Computed values

Li diffusion by exchange with a vacancy in Ru2Al3 (I4/mmm, No. 139) (substitutional on the Al site, paired with V_Al) was studied in RPBE on r2SCAN geometries (remark: the same calculation in r2SCAN missed its lab check; an upper bound), where its activation energy for diffusion with a frozen-in vacancy concentration equals 0.85 eV.
Within r2SCAN meta-GGA, W migration by the vacancy mechanism in IrAl (Pm-3m) (on Al's site, paired with a vacancy of Al) (remark: this method missed its lab check; the ideal crystal is unstable in this method; may not be converged with the cell's size) is found to have an activation energy for diffusion with a frozen-in vacancy concentration of 3.17 eV.
Within r2SCAN meta-GGA, Pd diffusion by exchange with a vacancy in RhAl (Pm-3m, No. 221) (substitutional on the Rh site, paired with V_Rh) (remark: this method missed its lab check; an upper bound) is found to have an activation energy for diffusion with a frozen-in vacancy concentration of 3.40 eV.
Within optB86b-vdW on r2SCAN geometries, Sn diffusion by exchange with a vacancy in TaN (P-62m, No. 189) (substitutional on the Ta site, paired with V_Ta) (remark: the same calculation in r2SCAN missed its lab check; may not be converged with the cell's size) is found to have an activation energy for diffusion with a frozen-in vacancy concentration of 4.66 eV.
Ta migration by the vacancy mechanism in Ni2Al3 (P-3m1) (on Al's site, paired with a vacancy of Al) was studied in RPBE on r2SCAN geometries (remark: the same calculation in r2SCAN missed its lab check), where its activation energy for diffusion with a frozen-in vacancy concentration equals 0.66 eV.
La diffusion by exchange with a vacancy in TiSi (Pnma, No. 62) (on the Si site, paired with a V_Si, axes b < c < a) was studied in RPBE on r2SCAN geometries (remark: the same calculation in r2SCAN missed its lab check), where its activation energy for diffusion with a frozen-in vacancy concentration equals 0.76 eV.
Cd diffusion by exchange with a vacancy in RuSi (Pm-3m, No. 221) (substitutional on the Ru site, paired with V_Ru) was studied in optB86b-vdW on r2SCAN geometries (remark: the same calculation in r2SCAN missed its lab check; may not be converged with the cell's size), where its activation energy for diffusion with a frozen-in vacancy concentration equals 3.12 eV.
Within r2SCAN meta-GGA, Rh migration by the vacancy mechanism in IrSi (Pnma) (on Ir's site, paired with a vacancy of Ir, axes b < a < c) (remark: this method missed its lab check; an upper bound) is found to have an activation energy for diffusion with a frozen-in vacancy concentration of 2.88 eV.
Zr diffusion by exchange with a vacancy in Ti3SiC2 (P63/mmc, No. 194) (substitutional on the Si site, paired with V_Si) was studied in optB86b-vdW on r2SCAN geometries (remark: the same calculation in r2SCAN missed its lab check), where its activation energy for diffusion with a frozen-in vacancy concentration equals 1.07 eV.
Within PBEsol on r2SCAN geometries, Os diffusion by exchange with a vacancy in MoSi2 (I4/mmm, No. 139) (substitutional on the Mo site, paired with V_Mo) (remark: the same calculation in r2SCAN missed its lab check; may not be converged with the cell's size; an upper bound) is found to have an activation energy for diffusion with a frozen-in vacancy concentration of 6.03 eV.